When BaZnSn in No. 194 is calculated with the RPA on formation and cohesion (on PBEsol's orbitals), the E_coh (RPA) is 2.60 eV/atom.